First-principles data

Task: estimate the r²SCAN+rVV10 result for the reaction MoO2Cl2 → MoO2Cl2(Cl)* (in which the surface's Si-Cl bond parts, with what it took from the surface in brackets) on Si(100)-2×1:Cl, with a single Cl on every dimer atom (simulation cell cross-section 1.18 nm²).
Answer: length of the new O-Si bond in the product 1.65 Å

Q: What does r²SCAN+rVV10 give for the reaction benzaldehyde → C7H6O(CH3)* (in which the surface's Si-C bond parts, with what it took from the surface in brackets) on SiOCH model surface of methylated a-SiO2 (2.8 Si-CH3/nm², 1.4 OH/nm²) (simulation cell cross-section 1.45 nm²) (remark: one patch of a glass that a learned potential made; the slab may have a lower form)?
A: The length of the new O-Si bond in the product is 1.60 Å and the length of the new C-C bond in the product is 1.52 Å.